1. Cu in Fm-3m, C-Cl pair (interstitial C and Cl on Cu's site), 108-site supercell, 3.93 Å apart, sharing 1 host neighbour, C beside 6 Cu: r2SCAN meta-GGA change in the relaxation volume on pairing 0.2 Å³, largest displacement of a host atom 0.17 Å, Bader charge of C -0.93 e, shortest C-Cu distance 1.89 Å, Bader charge of Cl -0.61 e, shortest Cl-Cu distance 2.48 Å
2. Al in No. 225, Mo_Al-O_i pair, supercell of 108 sites, pair distance 4.31 Å, 1 shared host neighbour, O with 4 neighbouring Al: r2SCAN meta-GGA change in the relaxation volume on pairing 0.4 Å³, largest displacement of a host atom 0.17 Å, Bader charge of Mo -2.11 e, shortest Mo-Al distance 2.69 Å, displacement of Mo off the lattice site 0.01 Å, Bader charge of O -1.86 e
3. Ru in No. 194, Al_Ru-C_i pair, supercell of 96 sites, pair distance 2.07 Å, 2 shared host neighbours, C with 5 neighbouring Ru: r2SCAN meta-GGA change in the relaxation volume on pairing -0.7 Å³, largest displacement of a host atom 0.11 Å, Bader charge of Al 2.09 e, shortest Al-Ru distance 2.56 Å, displacement of Al off the lattice site 0.16 Å, Bader charge of C -1.12 e
4. Ir in No. 225, C-O pair, with C interstitial and O substituting off-center for Ir,, supercell of 108 sites, d(C–O) = 2.68 Å, no host neighbors in common, CN(C–Ir) = 5, CN(O–Ir) = 3: r2SCAN meta-GGA change in the relaxation volume on pairing -1.2 Å³, largest displacement of a host atom 0.12 Å, Bader charge of C -0.52 e, shortest C-Ir distance 2.00 Å, Bader charge of O -0.80 e, shortest O-Ir distance 2.00 Å
5. CuAl2 in I4/mcm, N-O pair (interstitial N and interstitial O), θ phase structure, 96-site supercell, 2.65 Å apart, sharing 2 host neighbours, N beside 4 Al, O beside 4 Al: r2SCAN meta-GGA change in the relaxation volume on pairing -0.3 Å³, largest displacement of a host atom 0.22 Å, Bader charge of N -2.37 e, shortest N-Al distance 1.87 Å, Bader charge of O -1.80 e, shortest O-Al distance 1.85 Å
6. Rh in Fm-3m, Al-O pair (Al on Rh's site and interstitial O), 108-site supercell, 3.22 Å apart, sharing 2 host neighbours, O beside 4 Rh: r2SCAN meta-GGA change in the relaxation volume on pairing 0.1 Å³, largest displacement of a host atom 0.27 Å, Bader charge of Al 2.04 e, shortest Al-Rh distance 2.65 Å, displacement of Al off the lattice site 0.04 Å, Bader charge of O -0.85 e